Calculated properties

When trigonal ZrS2 (P-3m1, trigonal) (1T phase, slip plane (0001), shear direction [2-1-10], remaining stresses relaxed to zero) is calculated with r2SCAN+rVV10 (remark: the indices depend on the axes' setting, which may be turned 180° about c from the usual one), the normal strain εn across the shear plane at γ = 1.4% is 0.0 %, the normal strain εn across the shear plane at γ = 3.5% is 0.2 %, the normal strain εn across the shear plane at γ = 5.2% is 0.5 %, the normal strain εn across the shear plane at γ = 6.1% is 0.7 %, the normal strain εn across the shear plane at γ = 7% is 0.9 % and the normal strain εn across the shear plane at γ = 8.7% is 1.3 %.